{"formula": "TiPd₃", "sg": "I4/mmm, #139", "case": "Au_Pd (site 2 of 2), 1 out of 24", "xc": "HSE12", "mean density of states in a window of roughly ±0.4 eV centred on EF [states/eV per atom]": 0.275}
{"formula": "SnZnO2", "sg": "Pm", "case": "(010) surface, 15.3 Å film", "xc": "r2SCAN+rVV10", "E_surf [J/m^2]": 0.9}